Simulation summary

At the r2SCAN level, Cd replacing In neighboring Si replacing In (Cd_{In}–Si_{In}) in InP (indium monophosphide) (charge 0, Cs symmetry, local vibrational mode: the 7th highest of 8 found about its light atoms, in a phonon gap) (remark: further local modes may be missing) shows an angle of the mode eigenvector to a ⟨110⟩ axis at the defect's silicon atom of 7 degrees.